Calculated properties

[transition-state theory on HSE06-D3(BJ)//r²SCAN+rVV10] OH-terminated amorphous HfO2 (6.7 OH nm⁻²), reaction Hf(NMe2)4 → HfC8H24N4(H)* (in which the surface's O-H bond parts, with what it took from the surface in brackets; Hf(NMe2)4 = tetrakis(dimethylamido)hafnium) at a full inhibitor layer of octylphosphonic acid (bound by OctPO3H2 + OH* → PC8H17O3* + H* + H2O; 5.0 per nm²), less one molecule per cell,, cell footprint 1.19 nm², gas pressure set to 10 Pa (remark: not checked against measurements; from a constrained structure, not a true saddle; one patch of a glass that a learned potential made; the reference layer relaxed to a lower form; with estimated vibrations): Arrhenius activation energy of the surface reaction starting from the adsorbed state at 250 °C = 3.93 eV, log10[k(250 °C)/s⁻¹] for the adsorbed precursor state reacting = -28.0, log10 of the reaction probability per impingement at T = 250 °C = -40.9